Computed values

| crystal | case | functional | net Hirshfeld charge on the Nb atom [e] | minimum Hirshfeld charge on a single F atom [e] | Hirshfeld charge of the most positive fluorine atom [e] | Hirshfeld spin density on Nb | integrated spin density on each F atom (Hirshfeld partitioning) |
|---|---|---|---|---|---|---|---|
| gaseous NbF4(OtBu)⁺ | doublet, in loosely held pieces, cation of: (tert-butoxo)tetrafluoroniobium | ωB97X-D3(BJ) | 1.05 | -0.27 | -0.22 | 0.86 | 0.04 |